DFT results

[LAK on r2SCAN geometries] amorphous ternary oxide containing indium and zinc in a mole ratio of 1 to 5, O atom (bonded to 5 Zn at 1.90 to 2.29 Å), defect-free, melt-quenched sample 2 (remark: such values missed their lab check; a learned potential made the glass): quadrupole coupling C_Q of ¹⁷O = 1.26 MHz
[PBEsol on r2SCAN+rVV10 geometries] a shorted capacitor of polar (Pca21) Hf0.5Zr0.5O2 (111) between Pt(111) electrodes, 6 cation planes thick, ordered alloy, fcc Pt strained to fit the film, abrupt single-domain model, polarization counted from cubic fluorite, polarized from bottom to top, with one O vacancy in the outermost layer at the top interface, one per 45 Å², neutral cell (remark: not checked against measurements; an electrode reconstructed): vacancy formation energy (relative to O2 at 0 K, uncorrected) = 2.59 eV
[HSE06] c-elemental silicon, substitutional zinc impurity paired with a substitutional arsenic impurity (Zn_Si–As_Si), charge-state-specific ground-state geometry (remark: the spin is unsure): relaxation volume (charge +1, Fermi level at the valence band top) = 5.8 Å³, relaxation volume (charge +1, Fermi level at the conduction band bottom) = 3.0 Å³, slope of the formation energy with tensile biaxial strain in the (001) plane (charge +1, Fermi level at the valence band top) = -45 meV/%, slope of the formation energy with tensile strain under uniaxial stress along [110] (charge +1, Fermi level at the valence band top, minimum over orientations) = -47 meV/%, slope of the formation energy with tensile strain under uniaxial stress along [110] (charge +1, Fermi level at the valence band top, maximum over orientations) = 5 meV/%
[harmonic transition-state theory on rev-vdW-DF2] reaction Ti(N(CH3)2)2(C2H5)Cl* → Ti(N(CH3)2)2Cl* + C2H5* on Al-terminated γ-TiAl(110) (remark: this method missed its lab check on barriers): log10 of the forward rate constant in s⁻¹ (200 °C) = 7.6, log10 of the forward rate constant in s⁻¹ (300 °C) = 8.7, log10 of the forward rate constant in s⁻¹ (400 °C) = 9.4, log10 of the backward rate constant in s⁻¹ (300 °C, per site at unit coverages) = 5.3